Stillinger-Weber (force field) gives Hg2Zn2SeSTe2 in Pm a Voigt–Reuss–Hill shear modulus of 19.05 GPa, a VRH Young's modulus of 51.99 GPa, a highest Gamma-point phonon wavenumber of the calculated cell of 407.2 cm^-1 and an energy relative to the composition-weighted average of HgZnSTe and HgZnSeTe in their R3m forms of 2.827 meV per atom.